| Formula | Symmetry | Case | Method | Remark | Result |
|---|---|---|---|---|---|
| a-InGaZnO4 cooled at a rate of 3 × 10¹² K/s | - | O atom (bonded to 1 In, 2 Ga and 1 Zn; 3.26 Å from the defect) at an O vacancy (charge 0; the missing O was bonded to 3 In; nearest metals In at 1.9 Å, In at 2.0 Å, In at 2.1 Å, Zn at 2.9 Å and Ga at 3.4 Å) | r2SCAN | not checked against measurements; a learned potential made the glass; with the core hole its sign may differ | initial-state O 1s core-level binding energy shift relative to the O average in the defect-free film 0.25 eV; change in the atom's initial-state O 1s binding energy on introducing the defect 0.14 eV |
| bare monoclinic HfO2(-111) substrate | - | ordered monolayer of the thiol C11H24S (R-SH → RS* + H*, R = undecyl, H* on a surface anion), 4.58 molecules per nm², 2 per cell | rev-vdW-DF2 | this kind of calculation missed its lab check; such tilts were far too large; protons moved, so the layer isn't quite the equation's product | average tail tilt angle from the surface normal 41.5 degrees |
| the reaction Ru(cyclo[C(CH2CH2)CHCHCHCH])(EtCp)* → Ru(EtCp)* + cyclo[C(CH2CH2)CHCHCHCH]* on Ru(10-11) | - | - | harmonic transition-state theory on rev-vdW-DF2 | this method missed its lab check on barriers | log10(k_f/s⁻¹) at 200 °C 10.4; log10(k_f/s⁻¹) at 300 °C 10.8; log10(k_f/s⁻¹) at 400 °C 11.2; log10(k_rev/s⁻¹) at 300 °C, per site at unit coverages 3.9 |
| (Al, Cl) co-doped rutile TiO2 with 1 Al replacing Ti and 1 Cl replacing O in 16 formula units | - | lowest arrangement found, stress-free, space group Cm, the ideal rutile cell's axes a ≤ b, single domain at 0 K and fixed strain | PBEsol | the same calculation in r2SCAN+rVV10 missed its lab check; the rutile cell can't hold a distortion that may lower it; the cell is polar, so this may be a frozen ferroelectric's response; undoped rutile TiO2 comes out much too soft | dielectric constant along c between fields of ±1 MV/cm 300; dielectric polarization induced by a c-axis bias of 1 MV/cm of the stiffer polarity 21.61 μC cm⁻²; stored energy per unit volume at 1 MV/cm applied along c in the stiffer sense 9.25 J/cm³; polarization change ΔP from 0 to 1 MV/cm along the softer of the ±c directions 31.42 μC cm⁻²; energy storage density at 1 MV/cm in the softer direction along the c axis 11.38 J/cm³ |
| gas-phase dissociative ionization e⁻ + ScCl2(NHMe) → ScCl(NHMe)⁺ + Cl + 2 e⁻ | - | - | ωB97M-V//ωB97X-D3(BJ) | not checked against measurements | E_th (thermochemical, 0 K) 11.54 eV |
| gas-phase dissociative electron attachment e⁻ + RhMe(CO) → Rh(CO)⁻ + CH3 | - | - | PBE0-D3(BJ)//ωB97X-D3(BJ) | not checked against measurements | E_th (thermochemical, 0 K) 1.10 eV |
| Ge–Si bond cleavage in GeH(GeH3)(SiH3)-SiH3 (a cluster model of SiGe) by F⁻ in aqueous solution | - | 3 further explicit waters, etchant at 1 mol/L, direct path with no adduct | LC-ωPBE-D3(BJ)/SMD//B3LYP-D4 | this method missed its lab check; no saddle was found, so a constrained structure stands in for it | relative Gibbs free energy of TS1 (Ge-F bond making, Ge-Si bond breaking, 25 °C, separated reactants = 0) 190.0 kJ mol⁻¹; ΔG‡(TS2) with respect to the separated reactants for Ge–O bond formation at 25 °C 193.8 kJ mol⁻¹ |
| gas-phase reaction Cu(OtBu) → Cu(OH) + Me2C=CH2 | - | - | CCSD(T)//PBE0-D3(BJ) | not checked against measurements | ΔH^‡(298 K), single step 231.3 kJ mol⁻¹ |
| amorphous SiO2 with 4.1 OH/nm² | - | reaction [C4H10O2Si]H* + HfCl4 → [C4H10O2Si]HfCl3* + HCl at a full inhibitor layer of butyltrihydroxysilane (bound by Si(nBu)(OH)3 + H* → SiC4H11O2* + H2O; 2.8 per nm²), less one molecule per cell,, 1.45 nm² cell | ωB97M-V//r²SCAN+rVV10 | not checked against measurements; one patch of a glass that a learned potential made; the slab has a lower form | E_TS − E(separated reactants) -0.97 eV; activation energy from the adsorbed state 0.79 eV; energy of the adsorbed products relative to the separated reactants -1.17 eV; reaction energy including product desorption, relative to the separated reactants -0.81 eV |
| MoC | P-6m2 | interstitial Co | optB86b-vdW on r²SCAN geometries | not checked against measurements | solution energy of Co relative to bulk Co 5.08 eV |
| O interstitial in an amorphous In-Zn mixed oxide (In:Zn = 5:1 by moles of metal) | - | at a site where it rests at charge 0 as a peroxide ion, with O bonded to In at 2.31 Å, In at 2.36 Å, In at 2.42 Å, and O bonded to Zn at 2.06 Å, In at 2.20 Å, In at 2.39 Å | r2SCAN | a learned potential made the glass; not checked against measurements, and a related check on crystals missed; one site in one model | charge-state transition level (0/2-) referenced to the VBM 0.83 eV |
| O-site N dopant in amorphous InGaZnO (In/Ga/Zn = 2/1/3) | - | charge 0, with N bonded to Ga at 1.89 Å, Zn at 1.92 Å, Ga at 2.00 Å | r2SCAN | a learned potential made the glass | net atomic charge of that N from Bader analysis -1.20 e |
| pristine Mo(110) | - | C atom (bonded to 3 H and C) of intact adsorbed EtI, coverage 0.89 per nm² | r²SCAN ΔSCF on r²SCAN+rVV10 geometries | its lab check passed, but had no case like this; at best metastable, as a reacted form is lower | C 1s core-level binding energy relative to E_F (calibrated against one experimental peak) 284.69 eV |
| one Cr atom on free-standing monolayer h-BN with a four-atom hole (one N and its three neighbours) whose 6 rim atoms each carry one H | - | where it lands, in a periodic sheet of 74 atoms | r²SCAN+rVV10 | - | ε_HOMO relative to E_vac on the atom's side -4.05 eV; lowest unoccupied molecular orbital (LUMO) energy with respect to the vacuum on the atom's side of the sheet -1.73 eV |
| Be | No. 194 | cleavage fracture on (10-11) planes, cut between atomic planes 1.43 Å apart | RPBE on rescaled r²SCAN geometries | not checked against measurements | ideal work of separation to form two surfaces relaxed with (1×1) periodicity 3.53 J m-2; unrelaxed cleavage energy (total for both faces) 3.63 J m-2; maximum traction under rigid separation (estimated at the r2SCAN peak-traction opening) 34.4 GPa |
| amorphous InGaZnO_x (In/Ga/Zn molar ratio 1/4/1) | - | Ga atom (bonded to 5 O; 3.99 Å from the defect) at interstitial H (charge +1; as a hydroxyl; nearest metals Ga at 2.3 Å, Zn at 2.5 Å, Ga at 2.5 Å, Ga at 2.5 Å and Zn at 2.8 Å) | HSE06 on r²SCAN geometries | such values missed their lab check; a learned potential made the glass | quadrupole interaction constant C_Q of the ⁷¹Ga nucleus -17.6 MHz |
| [Ge(C2H4NO2)(OH)5]2- (solvent: water) | - | octahedral, singlet, ligand bound by 1 amine N; ligand, in any protonation state: glycinate | ωB97M-V/SMD//B3LYP-D4 with 12 explicit outer waters | - | combined IAO charge of all outer-sphere H2O molecules -0.79 e |
| organosilicate glass (SiCOH) with CH3/Si = 2/3 (Si27C18O45H54 model) | - | one H2O molecule, at one cell's bottleneck, in a ring of 7 Si and 7 O atoms, centred 2.22 Å from the nearest atom of the undisturbed glass, closest contact H to H 1.95 Å, at the transition state | r²SCAN+rVV10 | the glass is a bond-switching model; a lower path may be missing | ω_harm of the guest (highest mode, fixed host) 3880 cm-1; 2nd highest guest harmonic frequency in the frozen-host approximation 3790 cm-1; harmonic vibrational frequency of the guest's 3rd highest mode with the glass atoms frozen 1560 cm-1; 4th highest guest harmonic frequency in the frozen-host approximation 440 cm-1; 5th highest guest harmonic frequency in the frozen-host approximation 400 cm-1; 6th highest guest harmonic frequency in the frozen-host approximation 280 cm-1 |
| 2H-MoS2 | P63/mmc | vacancy of Mo, net spin 1 μB at charge -1 and 0 μB at charge -2 | DD-r²SCAN | the spin is unsure; an unsure charge correction | ΔQ (-1/-2) 1.47 amu^½ Å; maximum ionic displacement between the -1 and -2 charge states 0.06 Å |
| Si(100)-(2×1), with one OH and one H on each dimer, and every OH on the same side of the row, after replacing 1.7 OH per nm² by F | - | reaction OH(surface) + HF(g) → F(surface) + H2O(g), 1.18 nm² cell | HSE06//r²SCAN+rVV10 | r2SCAN+rVV10 missed its lab check on metals | avg. reaction energy, zero to current coverage -0.37 eV; average ΔE of reaction over the coverage range from 0.8 per nm² to the present coverage -0.38 eV |
| CH3NHCH2* dissociation to CH3NHCH* + H* at the (111) surface of copper | - | - | harmonic transition-state theory on r²SCAN+rVV10//rev-vdW-DF2 | the same calculation in rev-vdW-DF2 missed its lab check on barriers | log10(k_f/s⁻¹) at 200 °C 4.2; log10(k_f/s⁻¹) at 300 °C 5.9; log10(k_f/s⁻¹) at 400 °C 7.1; log10(k_rev/s⁻¹) at 300 °C, per site at unit coverages 7.5 |
| gaseous TaF4(OiPr) | - | name: tetrafluoro(isopropoxo)tantalum | binary-encounter-Bethe (BEB) theory on Hartree-Fock orbitals with an ωB97M-V threshold | not checked against measurements; Hartree-Fock's electronic state may differ from DFT's | total electron-impact ionization cross section at 12 eV 0.0176 Å²; total electron-impact ionization cross section at 15 eV 0.464 Å²; total electron-impact ionization cross section at 20 eV 2.48 Å²; total electron-impact ionization cross section at 30 eV 7.44 Å²; total electron-impact ionization cross section at 50 eV 12.6 Å²; total electron-impact ionization cross section at 70 eV 14.6 Å² |
| gaseous InCl3(OH2) | - | name: aquatrichloroindium | binary-encounter-Bethe (BEB) theory on Hartree-Fock orbitals with an ωB97M-V threshold | not checked against measurements | total electron-impact ionization cross section at 100 eV 14.6 Å²; total electron-impact ionization cross section at 200 eV 11.8 Å²; total electron-impact ionization cross section at 500 eV 7.05 Å²; total electron-impact ionization cross section at 1000 eV 4.32 Å² |
| diffusion of the Ti vacancy along the coincidence interface of C54 TiSi2(001) with Ru(0001) | - | matched at 1:3 surface cells, rotated by 29.9°, Ru strained by 2% and 1.4%, with a the shortest axis and c the longest | RPBE | the same calculation in r2SCAN missed its lab check; an idealized interface | energy of the defect at the boundary minus that of the same defect in bulk TiSi2 -1.04 eV |